Simulation summary

| Formula | Symmetry | System | Functional | Result | measured |
|---|---|---|---|---|---|
| InS | Pnnm, orthorhombic | -0.5% (100) biaxial strain | r²SCAN | calculated E<sub>g</sub> 1.9 eV | unstrained InS (orthorhombic, Pnnm): band gap 1.9 eV |
| Hf<sub>2</sub>TiSSe<sub>5</sub> | Cm, monoclinic | at a pressure of 1.5 GPa | HSE06+D3(BJ) | calculated minimum direct band gap 0.427 eV | - |